orthorhombic PdSbAs in Pmn2₁, (001)-plane biaxial strain: +0.8%; PBEsol; lowest optical phonon at the zone centre (negative if imaginary): 78.56 cm⁻¹
hexagonal tungsten diarsenide (WAs₂) in P6̄m2; HSE06; lowest optical phonon at the zone centre (negative if imaginary): 190.9 cm⁻¹
tetragonal Y₃Au₂In in P4/mmm, (100)-plane biaxial strain: +2%; r2SCAN; lowest optical phonon at the zone centre (negative if imaginary): 41.83 cm⁻¹
trigonal ScZrSnC in P3̄m1; PET-OMat-S (machine-learned potential); lowest optical phonon at the zone centre (negative if imaginary): 59.73 cm⁻¹
orthorhombic TaW₃Mo₄ in Pmmm, (100)-plane biaxial strain: -0.75%; r2SCAN; lowest optical phonon at the zone centre (negative if imaginary): 100.8 cm⁻¹
trigonal NaLiMgTe₂ in P3m1; PET-OMat-S (machine-learned potential); lowest optical phonon at the zone centre (negative if imaginary): 53.83 cm⁻¹
orthorhombic GeSiC in Imm2, uniaxial strain ∥ [100]: -1.5%; PET-OMAD-S (machine-learned potential); lowest optical phonon at the zone centre (negative if imaginary): 167.6 cm⁻¹
orthorhombic TaNb₂ in Cmmm; PET-MAD-S 1.6 (machine-learned potential); lowest optical phonon at the zone centre (negative if imaginary): 71.50 cm⁻¹